Calculated properties

Calculations on the (100) surface of Pd2Y3 (space group P4/mbm) (15.4 Å thick layer) with DFT (r2SCAN) yield a surface energy γ of 1.2 J/m^2. With DFT (PBEsol), we obtain for the (110) surface of Zn3PtBa (space group Cmc2_1) (8.1 Å thick layer) a surface energy γ of 0.8 J/m^2. With HSE12s, we obtain for the (110) surface of Ta2NbRu2Cu (space group P4mm) (6.4 Å film) (remark: doubtful: it includes the strain energy of another functional's geometry) a surface energy γ of 2.4 J/m^2. Calculations on the (001) surface of gallium vanadate (space group C2/m) (6.2 Å thick layer) with hybrid DFT (HSE06) yield a surface energy γ of 0.3 J/m^2. With SG4, we obtain for the (001) surface of MgCaS2 (space group Cmcm) (16.4 Å thick layer) a surface energy γ of 0.3 J/m^2. With HSEsol, we obtain for the (100) surface of CsAgCl2 (space group P4/nmm) (7.4 Å film) (remark: doubtful: it includes the strain energy of another functional's geometry) a surface energy γ of 0.2 J/m^2. With r²SCAN+D3(BJ), we obtain for the (010) surface of BaZnO2 (space group Pna21) (11.0 Å film) a surface energy γ of 0.7 J/m^2. With hybrid DFT (HSE06), we obtain for the (010) surface of PdMgCa (space group Pnma) (8.6 Å thick layer) (remark: doubtful: it includes the strain energy of another functional's geometry) a surface energy γ of 0.9 J/m^2.